Calculated properties

compound & case & method & effective coordination number of Sr & mean bond length of Sr [Å] & effective coordination number of Hf & mean bond length of Hf [Å] & effective coordination number of W & mean bond length of W [Å] \\
\hline
monoclinic (P21/c) HfO2 with Sr on 3.12% of the cation sites and W on 3.12% of the cation sites & stress-free, one quasi-random Hf30SrWO64 cell & r2SCAN+rVV10 & 6.8 & 2.363 & 6.7 & 2.126 & 6.3 & 1.975 \\